Compound & Symmetry & System & Functional & Remark & Result & experimental value \\
\hline
L12 Au3Ni & Pm-3m & - & DFT-PBE & - & lowest zone-centre optic mode frequency (negative when imaginary) 81.80 1/cm & - \\
Al1 Cu2 O4 Sc1 & P$\bar{3}$m1 & at the lattice parameters of ScCu$_{2}$GaO$_{4}$ & DFT-PBEsol & - & lowest zone-centre optic mode frequency (negative when imaginary) 60.99 1/cm; mean clamped-ion dielectric constant 5.755; directionally averaged long-wavelength refractive index 2.399; linear birefringence (e-ray index minus o-ray index) -0.224 & - \\
Ba3 O9 Sn1 Ti2 & Amm2 & - & rigid-ion Morse (force field) & doubtful & lowest zone-centre optic mode frequency (negative when imaginary) 95.90 1/cm & - \\
Ge1 Si1 V1 Zr1 & Pm & - & PET-MAD-S 1.6 (machine-learned potential) & - & lowest zone-centre optic mode frequency (negative when imaginary) 118.2 1/cm & - \\
C40 chromium disilicide & - & pressurized to 3 GPa & DFT-PBE & - & lowest zone-centre optic mode frequency (negative when imaginary) 204.2 1/cm & - \\
413 MAX phase Ti$_{4}$AlN$_{3}$ & - & ε$_{biax}$ = +1% in the (0001) plane & PET-MAD-S 1.6 (machine-learned potential) & - & lowest zone-centre optic mode frequency (negative when imaginary) 70.75 1/cm & - \\
I1 P1 Pb1 Sr1 & Pmm2 & - & PET-OMAD-S+D3(BJ) (machine-learned potential) & - & lowest zone-centre optic mode frequency (negative when imaginary) -42.89 1/cm & - \\
Br1 Cs2 I1 & R$\bar{3}$m & - & DFT-PBE & - & lowest zone-centre optic mode frequency (negative when imaginary) 40.21 1/cm; mean clamped-ion dielectric constant 2.615 & - \\
Al1 Bi2 Ga1 & P3m1 & - & DFT-r2SCAN & - & lowest zone-centre optic mode frequency (negative when imaginary) 30.41 1/cm & - \\
Al1 Mo1 & Cmmm & +4.5% uniaxial strain parallel to [100] & DFT-PBEsol & - & lowest zone-centre optic mode frequency (negative when imaginary) 116.5 1/cm & - \\
As1 Ca1 Hg1 I1 & Pmm2 & - & DFT-PBEsol & - & lowest zone-centre optic mode frequency (negative when imaginary) 23.55 1/cm & - \\
ZrCo3B2 & P6/mmm & +2% uniaxial strain along [11-20] & DFT-PBEsol & - & lowest zone-centre optic mode frequency (negative when imaginary) 153.2 1/cm & - \\
In1 N2 Y1 & P4/mmm & - & DFT-PBEsol & - & lowest zone-centre optic mode frequency (negative when imaginary) 113.7 1/cm & - \\
O6 Pb1 Sr1 Ti2 & P4mm & - & DFT-PBEsol & - & lowest zone-centre optic mode frequency (negative when imaginary) 19.13 1/cm; mean clamped-ion dielectric constant 6.817; directionally averaged long-wavelength refractive index 2.611; linear birefringence (e-ray index minus o-ray index) -0.118 & Pb0.5Sr0.5TiO3 (alloy): refractive index 2.27 (film, at 532 nm) \\
gallium(III) nitride & - & +1% uniaxial strain parallel to [1$\bar{1}$00] & PET-OMat-S (machine-learned potential) & - & lowest zone-centre optic mode frequency (negative when imaginary) 146.6 1/cm & - \\
hafnium germanate & Cmmm & ε$_{biax}$ = +3% in the (001) plane & DFT (LDA) & - & lowest zone-centre optic mode frequency (negative when imaginary) 146.3 1/cm & - \\
Br1 Cl1 Li6 O2 & P4/mmm & ε$_{biax}$ = -2% in the (001) plane & MACE-MPA-0 (machine-learned potential) & - & lowest zone-centre optic mode frequency (negative when imaginary) 110.2 1/cm & - \\
Hf2 O8 Si1 Sn1 & Cmm2 & - & SevenNet-0+D3(BJ) (machine-learned potential) & - & lowest zone-centre optic mode frequency (negative when imaginary) 95.88 1/cm & - \\
wurtzite gallium(III) arsenide & - & ε$_{biax}$ = -1.5% in the (0001) plane & MACE-MPA-0 (machine-learned potential) & - & lowest zone-centre optic mode frequency (negative when imaginary) 66.65 1/cm & - \\
LiLaIn6 & P4/mmm & +3% uniaxial strain along [110] & MACE-MPA-0 (machine-learned potential) & - & lowest zone-centre optic mode frequency (negative when imaginary) 41.62 1/cm & - \\
Ge1 S1 Se1 & P3m1 & ε$_{biax}$ = -0.8% in the (0001) plane & SevenNet-l3i5+D3(BJ) (machine-learned potential) & - & lowest zone-centre optic mode frequency (negative when imaginary) 132.6 1/cm & - \\
GaIn2AsSb2 & Imm2 & - & PET-OMAD-S+D3(BJ) (machine-learned potential) & - & lowest zone-centre optic mode frequency (negative when imaginary) 36.28 1/cm & - \\
epsilon-iron & - & +1.5% uniaxial strain parallel to [11$\bar{2}$0] & DFT-PBE & doubtful & lowest zone-centre optic mode frequency (negative when imaginary) 231.8 1/cm & - \\
Ba1 I1 P1 Pb1 & Pmm2 & - & DFT-PBE & - & lowest zone-centre optic mode frequency (negative when imaginary) -27.22 1/cm & - \\
wurtzite gallium(III) phosphide & P6$_{3}$mc & ε$_{biax}$ = -2% in the (10$\bar{1}$0) plane & DFT (LDA) & - & lowest zone-centre optic mode frequency (negative when imaginary) 66.10 1/cm & - \\
Ca1 La1 O6 Ti2 & Fm$\bar{3}$m & - & DFT-PBE & - & lowest zone-centre optic mode frequency (negative when imaginary) -186.8 1/cm & - \\
Ge1 N2 Zr1 & R$\bar{3}$m & - & DFT-PBE & - & lowest zone-centre optic mode frequency (negative when imaginary) -156.0 1/cm & - \\
Mo1 Se4 W1 & - & isolated sheet, in-plane uniaxial ε = +0.75%, ⊥ shortest lattice translation & DFT-PBE & - & lowest zone-centre optic mode frequency (negative when imaginary) 98.95 1/cm & - \\
Co1 Mn1 & P$\bar{6}$m2 & - & MEAM (force field) & - & lowest zone-centre optic mode frequency (negative when imaginary) 141.2 1/cm & - \\
Al2 Co1 Cu1 & P4/mmm & pressurized to 4 GPa & EAM (force field) & - & lowest zone-centre optic mode frequency (negative when imaginary) 162.7 1/cm & - \\
Ag1 Cu1 In4 & I422 & +2% uniaxial strain parallel to [001] & DFT-r2SCAN & - & lowest zone-centre optic mode frequency (negative when imaginary) 58.49 1/cm & - \\
fluorite-type cobalt disilicide & - & - & PET-OMAD-S (machine-learned potential) & - & lowest zone-centre optic mode frequency (negative when imaginary) 330.6 1/cm & - \\